Calculated properties

Within PBE+D4, a Ga2PAs(11-20) slab [P3m1] (film thickness 3.9 Å) is found to have an electron affinity of 3.7 eV.
Within LDA, a Zn2SSe(11-20) slab [R3m] (film thickness 7.8 Å) is found to have an electron affinity of 3.8 eV.
Within r²SCAN, a neutral V_Se center (site 2 of 3) in a sheet of diantimony triselenide (30 atoms per supercell) is found to have an electron affinity of 4.3 eV.
Within r2SCAN+D3(BJ), a cristobalite silicon(IV) oxide(0 0 1) slab [P41212] (film thickness 5.2 Å) is found to have an electron affinity of 4.4 eV. In the lab, SiO2 (phase not stated) shows an electron affinity of 0.9 eV.
an In3PAsSb(0 1 0) slab [Cm] (film thickness 8.9 Å) was studied in optB86b-vdW, where its electron affinity equals 4.1 eV.
An ultrathin sheet of rhombohedral chromic chloride [R-3] (2 layers thick) was studied in r²SCAN, where its electron affinity equals 4.9 eV.
An ultrathin sheet of In5GaSe6 (indium gallium selenide) [Cm] (2 layers thick) was studied in LDA (remark: doubtful), where its electron affinity equals 4.6 eV.
A sheet of MoSSe [Pm] (1 layer) was studied in PBE+D3(BJ) (remark: doubtful), where its electron affinity equals 4.3 eV.
Within PBEsol, a GaInSbAs(11-20) slab [R3m] (film thickness 4.3 Å) is found to have an electron affinity of 3.8 eV.
a t-zirconium(IV) oxide(1 0 0) slab (film thickness 9.0 Å) was studied in r2SCAN+rVV10, where its electron affinity equals 1.9 eV. Experimentally, ZrO2 (phase not stated) has an electron affinity of 2.4 eV.
a beta-YPS(1 1 0) slab (film thickness 16.3 Å) was studied in PBEsol, where its electron affinity equals 2.1 eV.
Within rSCAN, a disilver carbonate(0 0 1) slab [P21/m] (film thickness 14.8 Å) is found to have an electron affinity of 5.5 eV.
Within PBEsol, an ultrathin sheet of In3Se2S is found to have an electron affinity of 4.4 eV.
Within LDA, a sheet of In2SeS [P-3m1] (2 layers) is found to have an electron affinity of 4.7 eV.
The (110) surface of Ga4GeS8 [C2/m] (7.0 Å film) was studied in PBEsol (remark: doubtful: the cells may differ in a second way, such as a distortion that only some of them made, so their differences needn't come from the stated change), where its electron affinity equals 4.5 eV.
a Si2CGe(11-20) slab [P3m1] (film thickness 3.4 Å) was studied in r²SCAN, where its electron affinity equals 4.4 eV.